Simulation summary

formula & symmetry & method & remark & result \\
\hline
huntite-type thulium aluminium borate & - & r²SCAN & 4f levels left out & calculated band gap 6.4 eV \\
Na2MgGeS4 & Pc & r²SCAN & - & electronic permittivity 4.25 \\
SbO$_{2}$(OH) & Fdd2 & r²SCAN & - & density 4.05 g/cm³; energy above competing phases 25 meV/atom; cohesive energy 3.96 eV/atom \\
ZrTiOs2 & P4/mmm & r²SCAN & - & calculated band gap 0.0 eV \\